{"formula": "amorphous InGaZnO₄ surface with an OH density of 6.9 nm⁻²", "case": "reaction O-H* + Ru(tmm)(CO)3 → O-Ru(CO)3(tmm·H)* (Ru(tmm)(CO)3 = tricarbonyl(trimethylenemethane)ruthenium) at a full inhibitor layer of aniline (bound by aniline + OH* → C6H6N* + H2O; 4.3 per nm²), less one molecule per cell,, A = 1.16 nm² per cell", "xc": "r2SCAN+rVV10", "remark": "not checked against measurements; one patch of a glass that a learned potential made; other bonds change too; the slab has a lower form", "reaction energy (from the separated reactants to the adsorbed products) [eV]": 0.28}
{"formula": "clean TiN(100)", "case": "reaction Co(CO)3(NO) → Co(CO)3* + NO* at a full inhibitor layer of butanethiol (bound by BuSH → C4H9S* + ½ H2; 5.6 per nm²), A = 1.78 nm² per cell", "xc": "rev-vdW-DF2//r2SCAN+rVV10", "remark": "not checked against measurements; other bonds change too; the inhibitors move aside, over an unknown barrier; the reference layer relaxed to a lower form", "reaction energy (from the separated reactants to the adsorbed products) [eV]": 2.59}
{"formula": "bare Ru(0001)", "case": "reaction [C7H8N]* + Ru(tmm)(CO)3 → [C7H8N]Ru(tmm)(CO)2* + CO (Ru(tmm)(CO)3 = tricarbonyl(trimethylenemethane)ruthenium) at a full inhibitor layer of p-toluidine (bound by toluidine → C7H8N* + ½ H2; 1.9 per nm²), 1.57 nm² cell", "xc": "rev-vdW-DF2//r2SCAN+rVV10", "remark": "not checked against measurements", "reaction energy (from the separated reactants to the adsorbed products) [eV]": 0.53, "reaction energy (from the separated reactants to the separated products) [eV]": 0.73}
{"formula": "hydroxylated wurtzite ZnO(0001), with 5.6 bridging OH per nm²", "case": "reaction Mo(CO)6 → Mo(CO)5* + CO, 1.08 nm² cell", "xc": "HSE06-D3(BJ)//r2SCAN+rVV10", "remark": "not checked against measurements; the polar slab has an unscreened field", "reaction energy (from the separated reactants to the adsorbed products) [eV]": -0.58, "reaction energy (from the separated reactants to the separated products) [eV]": -0.34, "desorption energy of the gaseous product [eV]": 0.24}
{"formula": "disordered RuO2 layer on Ru(0001), with 3.8 OH per nm² (a model of ruthenium's native oxide)", "case": "reaction O-H* + Ru(EtCp)2 → O-Ru(EtCp)* + EtCpH (Ru(EtCp)2 = bis(ethylcyclopentadienyl)ruthenium) at a full inhibitor layer of pyridine (bound by pyridine → pyridine*; 1.9 per nm²), 1.57 nm² cell", "xc": "optB88-vdW//r2SCAN+rVV10", "remark": "not checked against measurements; its electronic state is in doubt; one patch of a glass that a learned potential made; the reference layer relaxed to a lower form", "reaction energy (from the separated reactants to the adsorbed products) [eV]": -0.07}
{"formula": "Ge(100)-(2×1), with one H on each dimer atom", "case": "reaction aniline → NHPh* + H* (by N-H scission), 1.28 nm² cell", "xc": "optB88-vdW//r2SCAN+rVV10", "remark": "not checked against measurements", "reaction energy (from the separated reactants to the adsorbed products, with the surface annealed) [eV]": -0.08}
{"formula": "amorphous MoO3 with 4.1 OH per nm² (a model of molybdenum's native oxide), carrying the product of Mo(MeCp)(CO)2(NO) → Mo(MeCp)(CO)(NO)* + CO", "case": "reaction Mo(MeCp)(CO)(NO)* + H2 → MoH(CO)(NO)* + MeCpH, A = 1.46 nm² per cell", "xc": "HSE06-D3(BJ)//r2SCAN+rVV10", "remark": "not checked against measurements; its electronic state is in doubt; one patch of a glass that a learned potential made; the precursor's own reaction is doubtful", "reaction energy (from the separated reactants to the adsorbed products) [eV]": 0.25, "reaction energy (from the separated reactants to the separated products) [eV]": 1.40, "desorption energy of the gaseous product [eV]": 1.16}
{"formula": "W native oxide, modeled as a-WO₃ with 4.1 OH/nm²", "case": "reaction C4H10O3P* + H2O → BuPO3H2 + OH* at a full inhibitor layer of butylphosphonic acid (bound by BuPO3H2 + OH* → PC4H10O3* + H2O; 1.4 per nm²), A = 1.46 nm² per cell", "xc": "rev-vdW-DF2//r2SCAN+rVV10", "remark": "r2SCAN+rVV10 missed its lab check on layers' densities and losses; one patch of a glass that a learned potential made", "reaction energy (from the separated reactants to the adsorbed products) [eV]": -0.05, "reaction energy (from the separated reactants to the separated products) [eV]": 1.16, "desorption energy of the gaseous product [eV]": 1.21}
{"formula": "clean (110) surface of tungsten", "case": "reaction [C4H9S]* + WF6 → F* + [C4H9S]WF5* at a full inhibitor layer of butanethiol (bound by BuSH → C4H9S* + ½ H2; 6.1 per nm²), A = 1.48 nm² per cell", "xc": "rev-vdW-DF2//r2SCAN+rVV10", "remark": "not checked against measurements", "reaction energy (from the separated reactants to the adsorbed products) [eV]": 0.46, "reaction energy (from the separated reactants to the separated products) [eV]": 1.98}
{"formula": "hydroxylated monoclinic ZrO2(-111), with 4.5 bridging OH per nm²", "case": "reaction Ru(acac)2(CO)2 → Ru(acac)2(CO)* + CO (Ru(acac)2(CO)2 = bis(acetylacetonato)dicarbonylruthenium), 1.33 nm² cell", "xc": "rev-vdW-DF2//r2SCAN+rVV10", "remark": "not checked against measurements", "reaction energy (from the separated reactants to the adsorbed products) [eV]": -0.33, "reaction energy (from the separated reactants to the separated products) [eV]": 0.19, "reaction energy (from the separated reactants to the separated products, with the surface annealed) [eV]": -0.04, "desorption energy of the gaseous product [eV]": 0.52}
{"formula": "native cobalt oxide, modelled as wurtzite CoO(0001) with 5.7 bridging OH/nm²", "case": "reaction Ru(tmm)(CO)3 → Ru(tmm)(CO)2* + CO (Ru(tmm)(CO)3 = tricarbonyl(trimethylenemethane)ruthenium) at a full inhibitor layer of butylphosphonic acid (bound by BuPO3H2 → PC4H10O3* + H*; 2.8 per nm²), less one molecule per cell,, A = 1.40 nm² per cell", "xc": "rev-vdW-DF2//r2SCAN+rVV10", "remark": "not checked against measurements; a product has no bond to the surface, and might desorb; this method nearly closes the oxide's gap", "reaction energy (from the separated reactants to the adsorbed products) [eV]": 0.03}
{"formula": "amorphous SiO₂ surface with an OH density of 4.1 nm⁻²", "case": "reaction [C8H17O3P]H* + Hf(NMe2)4 → [C8H17O3P]Hf(NMe2)3* + HNMe2 (Hf(NMe2)4 = tetrakis(dimethylamido)hafnium) at a full inhibitor layer of octylphosphonic acid (bound by OctPO3H2 + OH* → PC8H18O3* + H2O; 4.1 per nm²), less one molecule per cell,, A = 1.45 nm² per cell", "xc": "ωB97M-V//r2SCAN+rVV10", "remark": "not checked against measurements; one patch of a glass that a learned potential made; the reference layer relaxed to a lower form; the slab has a lower form", "reaction energy (from the separated reactants to the adsorbed products) [eV]": -1.85}
{"formula": "bare TaN(100), cubic phase, distorted", "case": "reaction Ru(acac)3 → Ru(acac)2* + acac* (Ru(acac)3 = tris(acetylacetonato)ruthenium), A = 1.54 nm² per cell", "xc": "optB88-vdW//r2SCAN+rVV10", "remark": "not checked against measurements; a structure isn't fully relaxed; its electronic state is in doubt; the ideal slab's distortion is peculiar to this cell", "reaction energy (from the separated reactants to the adsorbed products, with the surface annealed) [eV]": -8.31}
{"formula": "clean (0001) surface of cobalt", "case": "reaction Hf(MeCp)2Me2 → C14H19Hf* + H* (by C-H scission; Hf(MeCp)2Me2 = dimethylbis(methylcyclopentadienyl)hafnium), A = 1.47 nm² per cell", "xc": "r2SCAN+rVV10", "remark": "not checked against measurements", "reaction energy (from the separated reactants to the adsorbed products, with the surface annealed) [eV]": -1.96}
{"formula": "Si₀.₅Ge₀.₅(100)-(2×1):H (1 H per dimer atom)", "case": "reaction Ge-H* + MoO2Cl2 → Ge-Cl* + MoHO2Cl, A = 1.22 nm² per cell", "xc": "rev-vdW-DF2//r2SCAN+rVV10", "remark": "not checked against measurements; one random arrangement of the alloy", "reaction energy (from the separated reactants to the adsorbed products) [eV]": 0.22, "reaction energy (from the separated reactants to the separated products) [eV]": 0.61, "desorption energy of the gaseous product [eV]": 0.40}
{"formula": "(0001)-oriented hexagonal La₂O₃ with a hydroxyl-terminated surface carrying 10.0 OH sites per nm²", "case": "reaction O-H* + MoCl5 → O-MoCl4* + HCl at a full inhibitor layer of aniline (bound by aniline + OH* → C6H6N* + H2O; 3.3 per nm²), A = 1.20 nm² per cell", "xc": "rev-vdW-DF2//r2SCAN+rVV10", "remark": "not checked against measurements; a surface atom is drawn up, over an unknown barrier; other bonds change too; the reference layer relaxed to a lower form; the slab has a lower form; the surface has many forms, and lower ones may exist", "reaction energy (from the separated reactants to the separated products) [eV]": -0.23}
{"formula": "Cu2O(100) with 5.6 bridging OH per nm² (a model of copper's native oxide), carrying the product of O-H* + CoCp2 → O-Co(C5H5)* + CpH", "case": "reaction Co(C5H5)* + H2 → CoH* + CpH, A = 1.43 nm² per cell", "xc": "HSE06-D3(BJ)//r2SCAN+rVV10", "remark": "not checked against measurements; the precursor's own reaction is doubtful", "reaction energy (from the separated reactants to the adsorbed products) [eV]": 0.87}
{"formula": "amorphous HfO₂ surface with an OH density of 6.7 nm⁻²", "case": "reaction Hf(NMe2)4 → HfC8H24N4(H)* (in which the surface's O-H bond parts, with what it took from the surface in brackets; Hf(NMe2)4 = tetrakis(dimethylamido)hafnium) at a full inhibitor layer of HCOOH (bound by HCOOH + OH* → CHO2* + H2O; 6.7 per nm²), less one molecule per cell,, A = 1.19 nm² per cell", "xc": "ωB97M-V//r2SCAN+rVV10", "remark": "not checked against measurements; one patch of a glass that a learned potential made", "reaction energy (from the separated reactants to the adsorbed products) [eV]": -1.08}
{"formula": "Si(110) slab with one H adsorbed on each Si atom of the top layer", "case": "reaction GeCl4 → GeCl3* + Cl* (opening one of the surface's Si-Si bonds), A = 1.25 nm² per cell", "xc": "rev-vdW-DF2//r2SCAN+rVV10", "remark": "not checked against measurements", "reaction energy (from the separated reactants to the adsorbed products) [eV]": 0.49}
{"formula": "clean (111) surface of copper", "case": "reaction HfCp(NMe2)3 → C11H22HfN3* + H* (by C-H scission; HfCp(NMe2)3 = (cyclopentadienyl)tris(dimethylamido)hafnium) at a full inhibitor layer of isopropanol (bound by iPrOH → C3H7O* + ½ H2; 3.4 per nm²), A = 1.48 nm² per cell", "xc": "optB88-vdW//r2SCAN+rVV10", "remark": "not checked against measurements; a product has no bond to the surface, and might desorb; the inhibitors move aside, over an unknown barrier", "reaction energy (from the separated reactants to the adsorbed products) [eV]": 0.27}
{"formula": "AlN(0001), with NH2 on three in four of the top Al atoms and NH3 on the rest, carrying the product of Ru(chd)(CO)3 → Ru(chd)(CO)2* + CO", "case": "reaction Ru(chd)(CO)2* + H2 → Ru(chd)(CO)(H2)* + CO (with further changes of bonds), 1.00 nm² cell", "xc": "rev-vdW-DF2//r2SCAN+rVV10", "remark": "not checked against measurements; the polar slab has an unscreened field; the reference surface relaxed to a lower form; the surface rearranged as it relaxed", "reaction energy (from the separated reactants to the adsorbed products) [eV]": 1.41, "reaction energy (from the separated reactants to the separated products) [eV]": 1.59, "desorption energy of the gaseous product [eV]": 0.19}
{"formula": "clean (110) surface of molybdenum", "case": "reaction CoCp2 → C10H9Co* + H* (by C-H scission; CoCp2 = bis(cyclopentadienyl)cobalt), A = 1.12 nm² per cell", "xc": "optB88-vdW//r2SCAN+rVV10", "remark": "not checked against measurements", "reaction energy (from the separated reactants to the adsorbed products, with the surface annealed) [eV]": -4.45}
{"formula": "β-Si3N4(0001) with 6.0 Cl and 6.0 NH per nm²", "case": "reaction Cl* + HfCp(NMe2)3 → NMe2* + Hf(C5H5)Cl(NMe2)2 (HfCp(NMe2)3 = (cyclopentadienyl)tris(dimethylamido)hafnium), 1.50 nm² cell", "xc": "HSE06-D3(BJ)//r2SCAN+rVV10", "remark": "not checked against measurements", "reaction energy (from the separated reactants to the adsorbed products) [eV]": -1.35, "reaction energy (from the separated reactants to the separated products) [eV]": -0.82, "desorption energy of the gaseous product [eV]": 0.54}
{"formula": "amorphous Al₂O₃ surface with an OH density of 7.2 nm⁻²", "case": "reaction O-[C8H11O2Si]* + MoO2Cl2 → O-MoO2Cl* + [C8H11O2Si]Cl at a full inhibitor layer of trimethoxy(phenyl)silane (bound by SiPh(OMe)3 + H* → SiC8H11O2* + CH4O; 1.8 per nm²), less one molecule per cell,, A = 1.11 nm² per cell", "xc": "r2SCAN+rVV10", "remark": "not checked against measurements; one patch of a glass that a learned potential made; the slab has a lower form", "reaction energy (from the separated reactants to the adsorbed products) [eV]": -0.55}